DFT results

| Crystal | System | Theory | Remark | Initial-state O 1s core-level binding energy shift relative to the O average in the defect-free film [eV] | Initial-state contribution to the O 1s binding energy shift, referenced to the same atom with no defect present [eV] |
|---|---|---|---|---|---|
| amorphous form of InGaZnO4 | O atom (bonded to 3 Ga; 2.61 Å from the defect) at an O vacancy holding two H (charge +2; as one H on metal and a hydroxyl; the missing O was bonded to 1 In and 2 Ga; nearest metals Ga at 1.9 Å, Ga at 2.1 Å, In at 2.3 Å, Zn at 2.9 Å and Zn at 3.1 Å) | DFT-r2SCAN | not checked against measurements; a learned potential made the glass; includes a lasting rearrangement of the glass; without the cell's charged background, about 0.2 eV higher per unit of positive charge; with the core hole its sign may differ | 0.05 | -0.03 |